Calculated properties

Sr4LaO(BO3)3 in #8, T/K = 300 by r2SCAN meta-GGA → wavenumber below which vibrational modes carry 50% of the heat current 66 cm-1
K3Ho(PO4)2 in #11, T/K = 600 by r2SCAN meta-GGA → wavenumber below which vibrational modes carry 90% of the heat current 295 cm-1
Mn2(SO4)3 in #148, T/K = 600 by r2SCAN+U → wavenumber below which vibrational modes carry 90% of the heat current 178 cm-1
β-SrCN2, T/K = 300 by r2SCAN meta-GGA → wavenumber below which vibrational modes carry 50% of the heat current 62 cm-1, wavenumber below which vibrational modes carry 90% of the heat current 131 cm-1
PdSO3 in #11, T/K = 300 by r2SCAN+rVV10 → wavenumber below which vibrational modes carry 90% of the heat current 164 cm-1
Li2CN2 in #139, T/K = 600 by r2SCAN meta-GGA → wavenumber below which vibrational modes carry 90% of the heat current 281 cm-1
MgS2O7 in P-1, at 300 K by r2SCAN meta-GGA → wavenumber below which vibrational modes carry 90% of the heat current 178 cm-1
melilite-type K2CoV2O7, T/K = 300 by r2SCAN+U → wavenumber below which vibrational modes carry 50% of the heat current 44 cm-1
AgP3O9 in C2221, at 300 K by r2SCAN meta-GGA → wavenumber below which vibrational modes carry 50% of the heat current 58 cm-1
PbBAsO5 in #144, T/K = 300 by r2SCAN meta-GGA → wavenumber below which vibrational modes carry 50% of the heat current 150 cm-1
SrO3 in #41, T/K = 300 by r2SCAN meta-GGA → wavenumber below which vibrational modes carry 90% of the heat current 147 cm-1
CuF3 in #204, T/K = 600 by r2SCAN meta-GGA → wavenumber below which vibrational modes carry 50% of the heat current 83 cm-1, wavenumber below which vibrational modes carry 90% of the heat current 327 cm-1
Sm2Zn(SO4)2(TeO3)2 in P-1, at 300 K by r2SCAN meta-GGA → wavenumber below which vibrational modes carry 90% of the heat current 152 cm-1
Y2Mo3O12 in #32, T/K = 300 by r2SCAN meta-GGA → wavenumber below which vibrational modes carry 90% of the heat current 174 cm-1
A-site-ordered perovskite NdCu3Fe4O12, T/K = 300 by r2SCAN+U → wavenumber below which vibrational modes carry 50% of the heat current 65 cm-1, wavenumber below which vibrational modes carry 90% of the heat current 192 cm-1
Ca3N2 in #206, T/K = 600 by r2SCAN meta-GGA → wavenumber below which vibrational modes carry 50% of the heat current 56 cm-1